First-principles data

Compound & Space group & Case & Theory & C$_{Q}$(⁶⁹Ga) [MHz] & Quadrupole asymmetry parameter & Spin density integrated over the atom's Voronoi cell [electrons] & Spin-up minus spin-down s occupation in the atom's PAW sphere [electrons] & l = 1 component of the spin population in the atom's PAW sphere [electrons] & d contribution to the site's PAW-sphere spin magnetisation [electrons] \\
\hline
wurtzite gallium mononitride & P6$_{3}$mc, no. 186 & (F$_\text{i}$–Mn$_\text{Ga}$) defect complex, charge -1, spin 2, about Cs symmetry, nucleus: Ga with 4 N at 1.89 to 1.96 Å, 3.23 Å from the atom with the most spin, mean of 2 alike & hybrid DFT (HSE06) & -11.4 & 0.23 & 0.006 & 0.002 & 0.003 & 0.002 \\